NaY2InS4 [R-3m] by r2SCAN → ΔH_f -1.89 eV per atom